1. monoclinic Ag2Li2RhO4 (C2/m): SevenNet-l3i5 (machine-learned potential) energy of formation -0.83 eV/atom
2. tetragonal HgZr2Mo (P4/mmm): PET-OMat-S (machine-learned potential) energy of formation -0.15 eV/atom
3. orthorhombic molybdenum triselenide (MoSe3) (Imma): TASK density of states within about 0.2 eV of the Fermi level 0.641 states/eV per atom
4. monoclinic FeSeO (P21/c): HSE06 volume 12.1 Å³/atom
5. orthorhombic ordered Mg0.75Cd0.25F2 (Cmmm): PBEsol volume 12.0 Å³/atom
6. C6H4BBrO2 (C2/c), -1.5% biaxial strain in the (001) plane: LDA (remark: doubtful) hole mass (harmonic mean over directions) 2.992 m_e
7. Hf2SnSiO8 (Cmm2): MACE-MPA-0 (machine-learned potential) shear modulus (Hill average) 106.3 GPa, Young's modulus (Hill average) 271.8 GPa, Poisson's ratio (Hill average) 0.279, longitudinal speed of sound in a polycrystal 6.713 km/s, transverse speed of sound in a polycrystal 3.718 km/s, elastic Debye temperature 548.4 K
8. rhombohedral Mg2Cu3Si (R-3m): PET-OMat-S (machine-learned potential) shear modulus (Hill average) 53.58 GPa, Young's modulus (Hill average) 135.1 GPa, elastic constant C11 163.6 GPa, elastic constant C12 55.99 GPa, elastic constant C13 52.58 GPa, elastic constant C33 199.7 GPa
9. rhombohedral NaRuO3 (R-3c): mTASK (remark: not the ground state) density of states within about 0.4 eV of the Fermi level 0.341 states/eV per atom, spin polarisation near the Fermi level 56.66 %
10. monoclinic ordered InZrSe1.5S1.5 (Pm): MACE-MPA-0 (machine-learned potential) bulk modulus 28 GPa
11. Sr2Cu2TiSe5 (C2/m): r2SCAN volume 22.9 Å³/atom
12. hexagonal Ca3Ta2O3S4 (P63): BEEF-vdW energy of formation -2.18 eV/atom